{"formula": "orthorhombic ordered Ta0.5Nb0.5W6", "sg": "Cmmm, #65", "xc": "PET-OMAD-S (machine-learned potential)", "bulk modulus K [GPa]": 273}
{"formula": "(001)-oriented rutile SnO2 surface", "sg": "P4_2/mnm, #136", "case": "6.4 Å film", "xc": "PW91", "calculated band-gap energy [eV]": 0.90, "measured": "bulk SnO2 (rutile, P42/mnm): band gap = 3.6 eV (direct, low temperature)"}
{"formula": "(11-20)-oriented rhombohedral HfNbCN surface", "sg": "R3m, #160", "case": "8.0 Å film", "xc": "GGA-PBE", "specific surface energy [J m-2]": 2.88}
{"formula": "(111)-oriented cubic Ag surface", "sg": "Fm-3m, #225", "case": "12.0 Å film", "xc": "DFT-LDA", "remark": "doubtful: it includes the strain energy of another functional's geometry", "specific surface energy [J m-2]": 1.14, "measured": "Ag (Fm-3m): mean surface energy = 1.13 J/m²"}